{"formula": "Ho2Ru2O7", "sg": "Fd-3m", "xc": "r2SCAN meta-GGA", "distance to the next valence band of its spin [eV]": 0.00}
{"formula": "monoclinic PaBiS3", "sg": "P21/m", "xc": "r²SCAN+rVV10", "energy above hull [meV/atom]": 44, "cohesive energy [eV/atom]": 5.00, "density [g/cm³]": 7.23, "formation energy with spin-orbit coupling [eV/atom]": -1.281}
{"formula": "cubic AlZnMgCa", "sg": "F-43m", "xc": "r2SCAN meta-GGA", "states at the Fermi level [per eV per atom]": 0.27}
{"formula": "La3AlTe6", "sg": "Cmc21", "xc": "r²SCAN+rVV10", "electron effective mass [electron masses]": 0.66}
{"formula": "monoclinic Au2PtRhBa8", "sg": "P2/m", "xc": "r2SCAN meta-GGA", "field gradient Vzz (Rh) [×10²¹ V/m²]": -2.83, "field gradient's asymmetry (Rh)": 0.21}
{"formula": "orthorhombic Cu3Ir2La3", "sg": "Cmcm", "xc": "r2SCAN meta-GGA", "nearest neighbours (Cu–Cu) [Å]": 2.40, "nearest neighbours (Ir–Cu) [Å]": 2.52, "nearest neighbours (La–Ir) [Å]": 3.02}
{"formula": "tetragonal In6Zn2RhZr2", "sg": "P4/mmm", "xc": "r2SCAN meta-GGA", "shear modulus [GPa]": 50.2, "Young's modulus [GPa]": 129, "Poisson ratio": 0.28, "density [g/cm³]": 8.22, "hydrostatic bulk modulus [GPa]": 97.8, "universal anisotropy index": 0.04}
{"formula": "orthorhombic Ni8FeSi2", "sg": "Immm", "xc": "r2SCAN meta-GGA", "states at the Fermi level [per eV per atom]": 0.53}